{"formula": "Sc6BSe5", "sg": "C2/m", "xc": "r²SCAN", "Sc 3d partial density of states at the Fermi level per eV per Sc atom": 0.88, "B 2p partial density of states at the Fermi level per eV per B atom": 0.060, "Se 4p partial density of states at the Fermi level per eV per Se atom": 0.054}
{"formula": "Rb5Hg19", "sg": "I4/m", "xc": "r²SCAN", "Hg 5d partial density of states at the Fermi level per eV per Hg atom": 0.003}